Calculated properties

r2SCAN gives interstitial H (charge -1; with two electrons trapped on metals) in am-InGaZnO4 (remark: not checked against measurements; a learned potential made the glass; with the core hole its sign may differ; some sites may ionize in a larger cell; some sites aren't minima in HSE06; most sites include a lasting rearrangement of the glass; most sites are probably less stable than at charge +1) a scatter (1σ) of the initial-state O 1s binding-energy shift (among 64 sites, each averaged over the O other than a hydroxyl's within 4 Å of the defect, relative to the same atoms without it) of 0.12 eV. r2SCAN gives the 19 O atoms (those within 4 Å of the defect) at an O vacancy with one H 3.3 Å away (charge -1; as H on metal; the missing O was bonded to 1 In and 2 Ga; the metals nearest to the vacant site are In at 1.5 Å, Ga at 1.7 Å, Ga at 2.7 Å, Ga at 3.5 Å and In at 3.7 Å) in amorphous indium-gallium oxide (1:1 In:Ga) (remark: not checked against measurements; a learned potential made the glass; metals trap two of the electrons, and in HSE06 such forms are almost never as stable as charge +1; without the cell's charged background, about 0.2 eV higher per unit of positive charge) a mean initial-state O 1s binding-energy shift (relative to the same atoms without the defect) of -0.04 eV. ωB97M-V//ωB97X-D3(BJ) predicts that the WCl4 + GeH3Cl abstraction channel of the gas-phase WCl5 + GeH3 reaction (remark: this method missed its lab check on transition metals' reaction enthalpies; strong spin-orbit coupling is left out) has a reaction enthalpy at 298 K of -161.9 kJ/mol, a Gibbs energy of reaction at 100 °C and 1 bar of -164.5 kJ/mol, a Gibbs energy of reaction at 200 °C and 1 bar of -164.6 kJ/mol, a Gibbs energy of reaction at 300 °C and 1 bar of -164.6 kJ/mol and a Gibbs energy of reaction at 400 °C and 1 bar of -164.5 kJ/mol. r2SCAN+rVV10 predicts that the band of the twist of CH2 bonded to C and Ru (mixed with the rock of CH2 bonded to C and Ru; 2 modes per cell) at the reacting site after the step Ru(dmbd)(CO)3 → Ru(dmbd)(CO)2* + CO* (dmbd = 2,3-dimethylbutadiene) on pristine W(110) (1.1 nm² cell) (remark: not checked against measurements; the product may have lower forms) has an infrared intensity (per cell, field normal to the surface) of 2.9 km/mol. ωB97M-V//r2SCAN+rVV10 gives the ligand transfer F* + Zn(CH3)2 → CH3* + ZnF(CH3), which hands CH3 to a top Al atom (originally bonded to 4 F and 2 O) on amorphous AlOF (a-AlOF) (1.39 nm² cell) (remark: r2SCAN+rVV10 missed its lab check on barriers; a higher saddle may lie on the way; a lower path may exist; a more strongly bound state lies off this path; one site of one small amorphous model; the barrier may be largely the molecule's release from another site; the starting site has a lower form) an overall barrier (largest rise from any state to a later one, desorption included) of 1.85 eV. r2SCAN+rVV10 gives GaMe3 adsorbed on 4H-SiC(000-1), with one H on each top C atom (coverage 1.02 per nm², intact) a net Bader charge on the adsorbate of -0.01 e and a vacuum level shift on adsorption of 0.02 eV. HSE06 gives a Si atom (bonded to 2 O at 1.60 to 1.61 Å, 1 Cl at 2.03 Å and 1 Si at 2.32 Å; bonded to the added Cl; 1.3 Å into the amorphous SiO2 from the interface) at a Si dangling bond (backed by two O and one Si) with added Cl (charge 0; 1.8 Å into the amorphous SiO2 from the interface) in a stack of Si(110) with an overlayer of SiO2 (remark: one small model of the interface) an intrinsic-atomic-orbital (IAO) charge of Si (ground state) of 1.30 e. r2SCAN molecular dynamics gives the recoil ejection of Zr from the surface of reconstructed bare monoclinic ZrO2(001) (kick along the outward normal to the Zr atom, which has 5 Zr-O bonds to the surface and lies 0.92 Å below the highest atom, 1.07 nm² cell at 0 K, one trajectory after a recoil of 12.57 eV, the departing fragment being the kicked atoms with any ligands that hung on them, less any that have broken away) (remark: may be off, as the trajectory didn't conserve energy well) a kinetic energy of the departing fragment along the normal (at 10.17 fs) of 10.88 eV, a kinetic energy of the departing fragment along the normal (at 22.06 fs) of 8.28 eV, a kinetic energy of the departing fragment along the normal (at 35.79 fs) of 6.08 eV, a kinetic energy of the departing fragment along the normal (at 48.92 fs) of 4.96 eV, a kinetic energy of the departing fragment along the normal (at 66.3 fs) of 3.44 eV and a kinetic energy of the departing fragment along the normal (at 86.32 fs) of 2.23 eV. ωB97M-V/SMD//B3LYP-D4 gives the aqueous cleavage of the Si-O bond of Si(OH)2F-OH by F⁻ with NH4⁺ (3 further explicit waters, etchant at 1 mol/L, its parts already together, associative path) (remark: this method missed its lab check) a gas-phase electronic part of the Gibbs energy barrier at 25 °C of 34.8 kJ/mol, a continuum solvation part of the Gibbs energy barrier at 25 °C of 29.1 kJ/mol, a zero-point part of the Gibbs energy barrier at 25 °C of -12.1 kJ/mol, a thermal enthalpy part of the Gibbs energy barrier at 25 °C of 1.1 kJ/mol and an entropic (-TΔS) part of the Gibbs energy barrier at 25 °C of -2.8 kJ/mol. r2SCAN+rVV10 predicts that a CuInP2S6-type monolayer of CuYP2S6 (relaxed from a polar start, dipole pointing up) (remark: not checked against measurements; another form is lower than the polar one) has a valence band maximum relative to the vacuum above (at Γ) of -6.190 eV and a conduction band minimum relative to the vacuum above (at K) of -3.929 eV. HISS gives O_i in polar orthorhombic HfO2 in #29 (net spin 0 μB at charge +2 and 1 μB at charge +1, in a metastable form at charge +2) (remark: a lower electronic state was found; one charge is never the lowest (negative U); such values missed their lab check) a relaxation energy (charge +2, from the geometry of charge +1) of 2.18 eV and a relaxation energy (charge +1, from the geometry of charge +2) of 4.97 eV. r2SCAN (VASP) predicts that C-site Se at the (111) ISF in C in #227 (charge 0) has a relaxation volume (far from the fault) of 13.0 Å³. r2SCAN+rVV10 gives the Fe_Ti–V_O defect complex at the 180° (100) domain wall in tetragonal BaTiO3 (with a and b clamped to SrTiO3, charge +1, defect at (0.5, 0.5, 0.5) and (0.5, 0, 0.5) of the non-polar parent's cell, one defect per 65 Å² of wall) a shortest bond of Fe (at its best place at the wall) of 1.88 Å, a Bader charge of Fe (at its best place at the wall) of 1.71 e, a magnetic moment of Fe (at its best place at the wall) of 3.92 μB, a shortest bond of Fe (in its preferred domain) of 1.88 Å, a Bader charge of Fe (in its preferred domain) of 1.71 e and a magnetic moment of Fe (in its preferred domain) of 3.91 μB. HSE06 + one-dimensional multiphonon theory predicts that N_O in bixbyite O3Sc2 (net spin 2 μB at charge +3 and 1 μB at charge +2) (remark: one charge is never the lowest (negative U); the repulsion is overstated; such values missed their lab check badly, and real capture can be far faster) has a direct multiphonon capture cross-section at 300 K (hole capture at charge +2) of 4.8e-20 cm², a direct multiphonon capture cross-section at 150 K (hole capture at charge +2) of 2.1e-21 cm², a direct multiphonon capture cross-section at 450 K (hole capture at charge +2) of 1.9e-19 cm², a direct multiphonon capture coefficient at 300 K (hole capture at charge +2) of 2.1e-13 cm³/s and an activation energy of the capture cross-section near 300 K (hole capture at charge +2) of 0.10 eV. PBEsol on r2SCAN geometries predicts that V migration by the vacancy mechanism in Zr in P63/mmc (on Zr's site, paired with a vacancy of Zr) (remark: the same calculation in r2SCAN missed its lab check on differences between solutes) has an activation energy of diffusion with equilibrium vacancies of 2.82 eV and an activation energy of diffusion at a fixed vacancy concentration of 0.65 eV. HSE06+D3(BJ) predicts that the V_S + 2H defect close to the a-HfO2/1L-MoS2 interface (1.5 Å into the monolayer MoS2 from interface 1) (remark: one site in one model; its depth differs with its charge; this method missed its lab check) has an isotropic Mo-95 hyperfine coupling of the atom with the most spin (charge state 0) of 28.7 MHz. r2SCAN predicts that Co_La in hexagonal La2O3 in #164 has a distance from the Co atom to its nearest neighbour, O (charge 0) of 1.81 Å, a displacement of the Co atom from the lattice site (charge 0) of 0.76 Å, a distance from the Co atom to its nearest neighbour, O (charge -1) of 1.96 Å, a displacement of the Co atom from the lattice site (charge -1) of 0.82 Å, a distance from the Co atom to its nearest neighbour, O (charge -2) of 1.88 Å and a displacement of the Co atom from the lattice site (charge -2) of 1.06 Å. rev-vdW-DF2 gives the elementary step H2* → 2H* on Mo(321) in the presence of 2.7 CH2CHCH2* per nm² (1.11 nm² cell) (remark: not checked against measurements) a reaction energy (each species adsorbed separately) of -1.24 eV. ωB97X-D3(BJ) predicts that the reactant complex for gas-phase oxidative addition of HBr to CuCl to give CuHBrCl (singlet) has an entropy at 298 K and 1 bar relative to the separated reactants of -114.3 J/(mol K) and a total Hirshfeld charge on the first reactant's atoms of -0.22 e. HSE06 on r2SCAN geometries predicts that an In atom (bonded to 6 O; 2.40 Å from the defect) at interstitial H (charge +1; as a hydroxyl; nearest metals In at 2.4 Å, In at 2.4 Å, In at 2.5 Å, In at 2.7 Å and In at 3.5 Å) in amorphous In2O3 (remark: such values missed their lab check, which had only other elements; a learned potential made the glass; the structure isn't a minimum in HSE06) has a quadrupole coupling C_Q of ¹¹⁵In of 243 MHz. LAK on r2SCAN geometries predicts that a Ga atom (bonded to 5 O; 3.88 Å from the defect) (the lower in coupling of 2 such) at an O vacancy (charge 0; the missing O was bonded to 3 Ga; nearest metals Ga at 1.4 Å, Ga at 1.6 Å, Ga at 2.8 Å, Ga at 3.2 Å and Ga at 3.4 Å) in amorphous indium-gallium oxide (1:5 In:Ga) (remark: such values missed their lab check; a learned potential made the glass) has a quadrupole coupling C_Q of ⁷¹Ga of 6.8 MHz. PW6B95-D3(BJ)//ωB97X-D3(BJ) predicts that the protolytic elimination of HF from Ti(CH3O)2F2 + CH3OH to form Ti(CH3O)3F in the gas phase (remark: the same calculation in ωB97M-V missed its lab check on activation energies; the saddle lies below the separated products) has an activation enthalpy at 298 K (from separated reactants, singlet path) of 19.7 kJ/mol. DD-RSH-CAM gives Mo_Ge in Ge4SSe3 in #2 (an ordered alloy, on the 2i site with 1 S + 2 Se neighbours at a mean 2.53 Å) a distance from the Mo atom to its nearest neighbour, S (charge -2) of 2.49 Å and a displacement of the Mo atom from the lattice site (charge -2) of 0.85 Å. optB88-vdW//rev-vdW-DF2 gives Ru(Me-amd) adsorbed on Ru(10-15) precovered with 13.3 O per nm² (1.35 nm² cell, Me-amd: N,N'-dimethylacetamidinate) (remark: the same calculation in rev-vdW-DF2 missed its lab check on clean surfaces; the layer rearranges into a higher form than its reference, and a lower one may exist; the search may have missed a lower arrangement of the layer) a formation energy (against Ru(s), CH4(g), NH3(g) and H2(g)) of 3.99 eV.